1. α-Al2O3 (R-3c), Hf on Al's site next to Hf on Al's site, charge -1, spin 1/2, about Ci symmetry, nucleus: O with 2 Al at 1.74 to 1.83 Å and 2 Hf at 2.09 to 2.11 Å, 2.09 Å from the atom with the most spin, mean of 2 alike: PBEsol on HSE06 geometries ¹⁷O Fermi contact term 1.71 MHz, ¹⁷O anisotropic hfi parameter (A∥ − a)/2 -3.86 MHz, e²qQ/h for ¹⁷O -2.01 MHz, local spin population from Voronoi analysis 0.053 electrons
2. baddeleyite-type hafnium(IV) oxide, Lu_Hf–In_Hf, charge -1, spin 1/2, about C1 symmetry, nucleus: O with 2 Hf at 2.00 to 2.09 Å and 1 Lu at 2.15 Å, 2.83 Å from the atom with the most spin: DD-PBE0 on HSE06 geometries (remark: this charge is never the stable one) ¹⁷O Fermi contact term -4.59 MHz, ¹⁷O anisotropic hfi parameter (A∥ − a)/2 -4.36 MHz, e²qQ/h for ¹⁷O 1.02 MHz, local spin population from Voronoi analysis 0.024 electrons
3. magnesium monoxide (MgO), Ga_Mg–Ga_Mg, charge +1, spin 1/2, about C2v symmetry, nucleus: O with 1 Ga at 2.04 Å and 5 Mg at 2.11 to 2.19 Å, 4.74 Å from the atom with the most spin, mean of 2 alike: r2SCAN on HSE06 geometries (remark: this charge is never the stable one; in a test radical the isotropic part was over 25% off the all-electron value) ¹⁷O Fermi contact term -13.2 MHz, ¹⁷O anisotropic hfi parameter (A∥ − a)/2 -0.56 MHz
4. monoclinic zirconium(IV) oxide, Y_Zr–N_O, charge +1, spin 1/2, on the O site with 3 Zr at a mean 2.09 Å, about C1 symmetry, nucleus: O with 1 N at 1.38 Å and 3 Zr at 2.29 to 2.32 Å, 1.38 Å from the atom with the most spin: r2SCAN on HSE06 geometries (remark: in a test radical the isotropic part was over 25% off the all-electron value) ¹⁷O Fermi contact term -24.3 MHz, ¹⁷O anisotropic hfi parameter (A∥ − a)/2 -22.8 MHz
5. C-type yttrium sesquioxide, V_Y–N_O, charge -1, spin 1/2, on the Y site with 6 O at a mean 2.28 Å, about C1 symmetry, nucleus: O with 1 N at 1.38 Å and 2 Y at 2.37 to 2.44 Å, 1.38 Å from the atom with the most spin: DD-PBE0 on HSE06 geometries (remark: this charge is never the stable one) ¹⁷O Fermi contact term -24.8 MHz, ¹⁷O anisotropic hfi parameter (A∥ − a)/2 -36.9 MHz, e²qQ/h for ¹⁷O -11.6 MHz, local spin population from Voronoi analysis 0.203 electrons
6. ordered Hf0.5Zr0.5O2 (Pc), Sr_Hf–C_O, polar orthorhombic phase, Hf and Zr in alternate (001) planes, charge +1, spin 1/2, on the O site with 2 Hf and 2 Zr at a mean 2.19 Å, about C1 symmetry, nucleus: O with 1 Hf at 2.06 Å, 2 Zr at 2.11 to 2.26 Å and 1 Sr at 2.45 Å, 2.78 Å from the atom with the most spin: PBEsol on HSE06 geometries (remark: this charge is never the stable one) ¹⁷O Fermi contact term -13.7 MHz, ¹⁷O anisotropic hfi parameter (A∥ − a)/2 -5.55 MHz, local spin population from Voronoi analysis 0.040 electrons